Task: estimate the PBEsol at r2SCAN's lattice result for the N-Bi pair (N_i–Bi_Si) in diamond cubic silicon (Fd-3m, #227) (charge +1, Cs symmetry).
Answer: mean distance from N to 3 Si neighbours (for the defect's N, 64-site cell, one k-point) 1.741 Å